Calculated properties

r2SCAN run on amorphous Ga-Zn oxide (Ga:Zn = 2:1), Ga atom (neighbours O at 1.88, 1.92, 1.99 and 2.00 Å; nearest metal Ga at 2.91 Å; 1.65 Å from the defect) with the most spin in its sphere at an O vacancy (charge +1; the missing O was bonded to 2 Ga and 1 Zn; nearest metals Ga at 1.6 Å, Zn at 1.8 Å, Ga at 3.1 Å, Zn at 3.3 Å and Ga at 3.5 Å) (remark: not checked against measurements; a learned potential made the glass; this method's Ga and In couplings were 30 to 70% too small in two measured radicals; the isotropic part lacks core polarization; this form is never the stable one in HSE06) finished: isotropic ⁶⁹Ga hyperfine coupling = 2251 MHz, principal ⁶⁹Ga hyperfine value (smallest in size) = 2198 MHz, principal ⁶⁹Ga hyperfine value (middle in size) = 2200 MHz, principal ⁶⁹Ga hyperfine value (largest in size) = 2353 MHz
r2SCAN run on amorphous Ga-Zn oxide (Ga:Zn = 1:1), Ga atom (neighbours O at 1.83, 1.84 and 1.85 Å; H at 1.66 Å; nearest metal Ga at 3.05 Å; 1.66 Å from the defect) at an O vacancy holding one H (charge 0; as H on metal; the missing O was bonded to 3 Ga; nearest metals Ga at 1.6 Å, Ga at 2.0 Å, Ga at 2.1 Å, Zn at 3.2 Å and Zn at 3.3 Å) (remark: not checked against measurements; a learned potential made the glass; it may ionize in a larger cell; this method's Ga and In couplings were 30 to 70% too small in two measured radicals; the isotropic part lacks core polarization; this form is never the stable one in HSE06) finished: isotropic ⁶⁹Ga hyperfine coupling = 628 MHz, principal ⁶⁹Ga hyperfine value (smallest in size) = 592 MHz, principal ⁶⁹Ga hyperfine value (middle in size) = 594 MHz, principal ⁶⁹Ga hyperfine value (largest in size) = 698 MHz
LAK on r2SCAN geometries run on amorphous Ga-Zn oxide (Ga:Zn = 5:1), Ga atom (neighbours O at 1.85, 1.91 and 1.92 Å; nearest metal Zn at 2.86 Å; 1.73 Å from the defect) with the most spin in its sphere at an O vacancy with two H 2.3 and 2.4 Å away (charge +1; as H2; the missing O was bonded to 3 Ga; the metals nearest to the vacant site are Ga at 1.7 Å, Ga at 2.6 Å, Ga at 2.8 Å, Ga at 2.9 Å and Ga at 3.4 Å) (remark: not checked against measurements; a learned potential made the glass; the isotropic part lacks core polarization; this form is never the stable one in HSE06) finished: isotropic ⁶⁹Ga hyperfine coupling = 4169 MHz, principal ⁶⁹Ga hyperfine value (smallest in size) = 4081 MHz, principal ⁶⁹Ga hyperfine value (middle in size) = 4082 MHz, principal ⁶⁹Ga hyperfine value (largest in size) = 4343 MHz
r2SCAN run on amorphous In-Ga-Zn oxide (In:Ga:Zn = 1:4:1), Ga atom (neighbours O at 1.85, 1.88 and 1.90 Å; H at 2.07 Å; nearest metal Ga at 2.92 Å; 1.83 Å from the defect) with the most spin in its sphere at an O vacancy holding one H (charge 0; as H on metal; the missing O was bonded to 2 Ga and 1 Zn; nearest metals Ga at 1.8 Å, Ga at 1.9 Å, Zn at 2.1 Å, Zn at 3.5 Å and In at 3.7 Å) (remark: not checked against measurements; a learned potential made the glass; it may ionize in a larger cell; this method's Ga and In couplings were 30 to 70% too small in two measured radicals; the isotropic part lacks core polarization; this form is never the stable one in HSE06) finished: isotropic ⁶⁹Ga hyperfine coupling = 2742 MHz, principal ⁶⁹Ga hyperfine value (smallest in size) = 2678 MHz, principal ⁶⁹Ga hyperfine value (middle in size) = 2681 MHz, principal ⁶⁹Ga hyperfine value (largest in size) = 2867 MHz
LAK on r2SCAN geometries run on InGaZnO4 (amorphous, quench rate = 270 K/ps), Ga atom (neighbours O at 1.82, 1.92, 1.95, 2.00 and 2.02 Å; nearest metal Ga at 2.78 Å; 6.78 Å from the defect) at an O vacancy holding one H (charge 0; as H on metal; the missing O was bonded to 2 In, 1 Ga and 1 Zn; nearest metals Ga at 1.8 Å, Zn at 2.0 Å, In at 2.3 Å, In at 3.6 Å and In at 3.7 Å) (remark: not checked against measurements; a learned potential made the glass; the isotropic part lacks core polarization; this form is never the stable one in HSE06) finished: isotropic ⁶⁹Ga hyperfine coupling = 73.0 MHz, principal ⁶⁹Ga hyperfine value (smallest in size) = 69.0 MHz, principal ⁶⁹Ga hyperfine value (middle in size) = 69.1 MHz, principal ⁶⁹Ga hyperfine value (largest in size) = 80.9 MHz